DFT results

Q: What does PBEsol give for orthorhombic CoAl6 (Fmmm)?
A: The atomic volume is 14.8 Å^3/atom.

Task: estimate the TASK result for a sulfur-on-oxygen substitution (S_{O}) (site 2 of 3) in monoclinic Mn4SnO8 (C2/m) (sublattice concentration 1/16) (remark: not the ground state).
Answer: total spin magnetic moment of the cell 32 μB and largest single-site spin moment (m_max) 3.911 μB